Task: estimate the DFT-PBE result for Rb6BiAs (space group P4/mmm) (4.5 GPa).
Answer: lattice constant a 5.761 Å, lattice constant c 8.259 Å, density 4.826 g/cm³, mean distance to the nearest neighbour 3.515 Å, shortest distance from Rb to its first shell of neighbours 3.485 Å and longest distance from Rb to its first shell of neighbours 4.337 Å